Simulation summary

At the r²SCAN level, B substituting for Ga (BGa) in α-Ga2O3 (R-3c) (charge state 0, optimized geometry with off-center B) shows an on-site IFC of B (softest axis) of 15.1 eV/Å², an intermediate principal on-site spring constant k_mid of boron of 39.5 eV/Å² and a largest eigenvalue of the on-site force-constant matrix of B of 39.5 eV/Å².
At the rev-vdW-DF2 level, AlH(CH3)2Br adsorbate on Al3Ti(110), Al-terminated (remark: this method missed its lab check; some starts fell apart, so it may be short-lived) shows an E_f (vs. Al(s), HBr(g), CH4(g), H2(g)) of -1.28 eV.
At the HSE06 ΔSCF on r2SCAN+rVV10 geometries level, a surface O atom (bonded to Si, and to Hf of the adsorbate; level with the adsorbate-free surface's top heavy atom) beside the adsorbed product of the step O-Hf(MeCp)2(OMe)* + O3 → O-Hf(MeCp)(OMe)(MeCpO3)* (earlier: Hf(MeCp)2Me(OMe) binds at O-H and loses Me as CH4) on (101)-oriented α-cristobalite SiO2 with a single-silanol surface concentration of 4.9 × 10¹⁴ cm⁻² (at a coverage of 0.61/nm²) (remark: its lab check passed, but had no case like this; the product may have lower forms) shows a binding energy E_b of the oxygen 1s level with respect to the vacuum level of the surface without adsorbates (calibrated to one measured line) of 536.63 eV and an O 1s binding energy shift relative to the substrate peak of -1.32 eV.
According to a collision-limit estimate on ωB97M-V//PBE0-D3(BJ), the gas-phase reaction PMe2(OiPr) → PMe2 + OiPr (remark: not checked against measurements) has a log10(k∞,max/s⁻¹) at 200 °C of -20.4, a log10(k∞,max/s⁻¹) at 300 °C of -13.4 and a log10(k∞,max/s⁻¹) at 400 °C of -8.5.
According to r2SCAN-D4/SMD//B3LYP-D4, the Hf–N bond-breaking step in wet etching of surface-oxidized hafnium nitride by aqueous H2O2 (Hf(OH)3-NH2 cluster, no O–O scission) (explicit solvation by 3 further H2O, 1 mol dm⁻³ etchant, mechanism in which the metal first coordinates the new ligand) (remark: this method missed its lab check; includes the metal's uptake of water; the metal may hold too few waters) has a relative Gibbs energy of IM3 (bond unbroken, new non-aqua ligand on the metal center, separated reactants = 0, 25 °C) of -146.3 kJ mol⁻¹, a ΔG(isolated reactants → Hf–N cleavage TS4) at 25 °C of -95.8 kJ mol⁻¹ and a product-complex free energy at 25 °C, referenced to the free reactants of -125.7 kJ mol⁻¹.
According to HSE06 on r2SCAN+rVV10 geometries, wurtzite AlN with Zn on 4.17% of the cation sites and Si on 4.17% of the cation sites (stress-free, one quasi-random Al44Zn2Si2N48 cell) (remark: this method missed its lab check) has a calculated band gap (counting any defect levels) of 5.18 eV.
At the ωB97X-D3(BJ) level, gaseous RhFCl (name: chlorofluororhodium) shows a harmonic wavenumber of normal mode 1 of 4 in order of increasing frequency of 100 cm^-1, a harmonic wavenumber of normal mode 2 of 4 in order of increasing frequency of 102 cm^-1, a harmonic wavenumber of normal mode 3 of 4 in order of increasing frequency of 406 cm^-1 and a harmonic wavenumber of normal mode 4 of 4 in order of increasing frequency of 646 cm^-1.
At the r2SCAN + Landauer transport level, fcc Cu Σ5 (210)[001] symmetric tilt grain boundary with Ni segregant (substitutional solute on the Cu site, 7.0 atoms nm⁻²) (remark: this method missed its lab check on pure metals' clean boundaries; the solute hardly binds there; the solute's site lies off the boundary plane) shows a Δγ_GB (specific resistance change from the clean GB) of 0.111 fΩ m², a RA of 0.253 fΩ m², an average electron reflection coefficient of 22.7 % and a Landauer conductance per unit cross-sectional area of 0.8950 ×10¹⁵ S/m².
According to B3LYP-D4/C-PCM, the first intermediate in the aqueous oxidation of the Ge-Si bond of Ge(SiH3)(OH)2-SiH3 (a cluster model of SiGe) by HO2⁻ (3 further explicit waters, etchant at 1 mol/L, multistep oxidation; at this point: adduct) has a length of the Ge–Si bond to the leaving group of 2.400 Å.
According to r2SCAN+rVV10//rev-vdW-DF2, the reaction Al(N(CH3)2)* → Al* + N(CH3)2* on Al-terminated θ-CuAl2(001) (remark: the same calculation in rev-vdW-DF2 missed its lab check) has an E_a from the adsorbed reactant of 0.73 eV.
According to HSE, Sr (Im-3m) (crystal structure from r2SCAN) has a resistivity–mean free path product, constant-λ approximation of 21.6 ×10⁻¹⁶ Ω m².
According to BEEF-vdW + harmonic transition-state theory on rescaled rev-vdW-DF2 geometries and vibrations, outward migration of oxygen at Rh(110) (θ_O = 1.6 nm⁻², IS: lowest subsurface minimum at depth ≤ 2.15 Å, FS: lowest on-surface minimum) has a log10 of the rate coefficient in 1/s at 200 °C of 7.9, a log10 of the rate coefficient in 1/s at 300 °C of 8.8 and a log10 of the rate coefficient in 1/s at 400 °C of 9.5.
According to RPBE, the vacancy-mediated Rh self-diffusion jump in RhAl (Pm-3m) (2.98 Å hop along (1, 0, 0) in fractional coordinates) (remark: not checked against measurements) has a saddle-point energy relative to the initial state of 3.14 eV.
At the CCSD(T)//ωB97X-D3(BJ) level, the gas-phase dissociative electron attachment e⁻ + SeCl(NEtMe) → Se(NEtMe) + Cl⁻ (remark: not checked against measurements) shows an E_th (thermochemical, 0 K) of -0.98 eV.
According to ωB97X-D3(BJ), gaseous InCl3⁻ (doublet, anion of: indium trichloride) has a zero-point vibrational energy of 0.072 eV.
According to HSE06 + one-dimensional multiphonon theory, Cd substituting for Si (CdSi) in β-Si3N4 (P6_3/m) (net spin moment: 1 μB for charge +1, 2 μB for charge 0) (remark: the spin is unsure; a lower electronic state was found; one vibration describes it poorly; such values missed their lab check badly, and real capture can be far faster) has a direct multiphonon-emission cross section for valence-band hole capture at 300 K, q = 0 of 4.1e-18 cm², a direct multiphonon-emission cross section for valence-band hole capture at 150 K, q = 0 of 3.7e-20 cm², a direct multiphonon-emission cross section for valence-band hole capture at 450 K, q = 0 of 1.8e-17 cm², a direct multiphonon rate coefficient for hole capture at T = 300 K into the defect with initial charge q = 0 of 4.8e-11 cm³/s and an apparent activation energy E_σ for hole capture at charge 0, from the cross-section near 300 K of 0.12 eV.
At the r2SCAN with HSE06 band edges level, In substituting for Al (InAl) in CuAu-ordered GaAlAs2 (P-4m2) (chemically ordered alloy, elemental reservoirs (Δμ_i = 0 for all species)) (remark: not checked against measurements) shows a defect formation enthalpy with the Fermi energy at midgap of 0.62 eV and a most stable charge state with the Fermi level at midgap of 0.00 e.
According to r2SCAN+rVV10, tetrakis(ethylmethylamido)hafnium adsorbed on AlN(0001) with a mixed 3:1 NH2:NH3 termination, one group on every top Al atom (1.00 nm² supercell) (remark: not checked against measurements; crowded by its periodic images; the polar slab has an unscreened field) has an adsorption energy for molecular (undissociated) adsorption, negative if favourable of -0.99 eV.
At the r2SCAN + T-matrix and Boltzmann transport level, Cl on P's site in zinc-blende InP (F-43m) (charge +2, no free-carrier scattering) (remark: this method missed its lab check on dopants that give free carriers; the defect's scattering is probably a little low) shows a lattice heat conductivity for 1 × 10¹⁷ defects per cubic centimetre at 300 K of 63.6 W/mK, a 300 K lattice thermal conductivity at a defect density of 1E18 cm-3 of 59.1 W/mK, a lattice thermal conductivity (LTC) with 1 × 10^19 defects/cm^3 at T = 300 K of 41.4 W/mK, a κ_ph (T = 300 K, N_def = 1 × 10²⁰ cm⁻³) of 20.4 W/mK and a lattice thermal conductivity κ_L (300 K, 1e21 defects/cm³) of 8.94 W/mK.
At the r2SCAN+rVV10 level, one magnesium atom on an unsupported, defect-free monolayer of 1T-HfSe2 (initial adsorption site, periodic layer of 48 atoms per supercell) (remark: the spin state depends on the k-mesh) shows a highest occupied level relative to vacuum on the atom side of -4.47 eV and an E_LUMO vs. vacuum level on the side with the atom of -4.40 eV.
According to rev-vdW-DF2, the reaction CH3CH2CH2* → CH3CH2CH* + H* on Ir(111) (remark: this method missed its lab check) has an E_a from the adsorbed reactant of 0.27 eV.
At the r²SCAN level, an O atom (bonded to 1 In, 1 Ga and 2 Zn; 2.79 Å from the defect) at interstitial H (charge -1; as H on metal; nearest metals Zn at 1.7 Å, Zn at 1.7 Å, Zn at 2.4 Å, Zn at 2.5 Å and Zn at 3.0 Å) in InGaZnO4 quenched into the amorphous state at 270 K ps⁻¹ (remark: such values missed their lab check; a learned potential made the glass; usually not the lowest form at this charge) shows a ¹⁷O C_Q of 2.13 MHz and an asymmetry parameter of the nuclear quadrupole interaction of 0.79.
At the CCSD(T)//ωB97X-D3(BJ) level, the vapor-phase abstraction reaction of MoO2Cl2 with hydrogen atoms producing MoO2Cl and HCl (remark: the same calculation in ωB97M-V missed its lab check on transition metals' reaction enthalpies) shows a ΔH_rxn at 298 K of -22.6 kJ mol⁻¹.
At the B2GP-PLYP-D3(BJ)//ωB97X-D3(BJ) level, the loss of one Zr atom from Zr(SH) to give SH in the gas phase (remark: not checked against measurements; a ground state's spin is unsure; an atom's spin-orbit lowering may be too small; the neutral has a lower form) shows a 0 K bond dissociation energy of 3.46 eV.